- HCl-covered Cu2O(111) (0.8 HCl/nm², initially bare), 1.24 nm² cell: r2SCAN+rVV10 (remark: a rebuilt layer, which a real surface needn't reach; its electronic state is in doubt) mean Bader charge before modification of surface Cu bonded to 1 Cl of the added atoms 0.65 e, mean Bader charge of surface Cu bonded to 1 added Cl, after modification 0.58 e, average initial length of the Cu–Cu back bonds left unbroken by the modification, for surface Cu atoms that bond to 1 added Cl 2.875 Å, avg. Cu-Cu back bond length, modified surface, intact bonds, surface Cu with 1 added Cl 3.242 Å
- (110) face of zinc-blende ZnS covered with one H2S per outermost zinc atom, with one in three molecules dissociated into SH and H, band of the antisymmetric S-H stretch of hydrogen-bonded SH2 bonded to Zn (one mode per cell) at the reacting site after the step S-H* + MoO2Cl2 → S-MoO2Cl* + HCl, 1.2 nm² cell: PBEsol (remark: not checked against measurements; the product may have lower forms; rough, from few k-points) IR band intensity per simulation cell (sum over both field directions parallel to the surface) 2400 km/mol